DFT results

r2SCAN run on CuAl5 intermetallic in Cmcm finished: cell volume per atom = 15.9 Å3/atom
r2SCANh run on lithium barium niobium nitride (Li3Ba2NbN4) in C2/c finished: ΔHf = -0.99 eV/atom